cadmium mercury zinc sulfide CdHgZn2S4 [I-4, no. 82] by Stillinger-Weber (force field) -> modulus of rigidity (Hill average) 28.39 GPa, Hill Young's modulus EH 75.47 GPa, C11 106.0 GPa, C12 59.27 GPa, C13 57.48 GPa, C33 101.9 GPa